We ran r2SCAN meta-GGA on Mo substituting for Al at the Σ5 (310)[001] symmetric tilt grain boundary in CsCl-type RhAl (one solute atom per 0.84 nm²) (remark: not checked against measurements) and found that its Rice-Wang embrittlement energy per solute atom, signed negative for embrittlers and positive for cohesion enhancers, solute not redistributed after cleavage is 0.62 eV, its change in the Griffith work of interfacial separation due to the solute (solute left at the site where cleavage finds it) is 0.12 J m-2 and its energy to transfer the solute from a substitutional site in bulk RhAl to the free-surface site where cleavage leaves it is -0.68 eV.
When Co substituting for Al at the coincidence interface of RuAl(110) with Ti-terminated TiN(111) (one solute atom per 1.64 nm², matched at 13:21 surface cells, rotated by 11.3°, TiN strained by 1.7% and -1.2%) is calculated with r2SCAN meta-GGA (remark: this method missed its lab check; an idealized interface, with no sites tried inside the TiN; the conductor would break within itself first), the effect of solute on work of separation, per solute atom, Rice-Wang (positive = cohesion-enhancing, negative = embrittling), TiN-side fracture surface carrying the solute is 2.28 eV and the W_sep(segregated) − W_sep(clean) per unit area, solute on the TiN fracture surface is 0.22 J m-2.